Computed values

crystal & method & remark & result \\
\hline
amorphous In$_{0.92}$Hf$_{0.08}$O$_{1.54}$ & r2SCAN+rVV10 & a learned potential made the glass; this method failed its lab check; its conductivities tend to be low & AF thermal conductivity at 100 K 0.457 W m⁻¹ K⁻¹; AF thermal conductivity at 150 K 0.601 W m⁻¹ K⁻¹; AF thermal conductivity at 200 K 0.700 W m⁻¹ K⁻¹; AF thermal conductivity at 250 K 0.767 W m⁻¹ K⁻¹; AF thermal conductivity at 400 K 0.869 W m⁻¹ K⁻¹; AF thermal conductivity at 500 K 0.898 W m⁻¹ K⁻¹ \\
amorphous B48N39C13 at 3.109 g/cm³ & r2SCAN+rVV10 & a learned potential made the glass; the glass is under strong stress; this method failed its lab check; its conductivities tend to be low & AF thermal conductivity at 600 K 3.28 W m⁻¹ K⁻¹ \\